Simulation summary

| Crystal | Space group | Theory | Remark | Result |
|---|---|---|---|---|
| In4Ga4N3As5 | P3m1 | DFT (PBE) | - | volume 21.7 Å³/atom |
| CoRhIr2Cu2 | Pmm2 | PET-OMat-S (machine-learned potential) | without LO-TO splitting | highest zone-center phonon 235 cm-1 |